When Ca on Ga's site next to P on N's site in wurtzite GaN (P63mc) (net spin 0 μB at charge +1 and 1 μB at charge 0, in a metastable form at charge +1) is calculated with r2SCAN + one-dimensional multiphonon theory with HSE06 coupling (remark: it has rearranged away from the named sites; one vibration describes it poorly; from an extrapolated curve; other routes probably dominate; such values missed their lab check badly, and real capture can be far faster), the direct multiphonon capture cross-section at 300 K (electron capture at charge +1) is 2.8e-16 cm².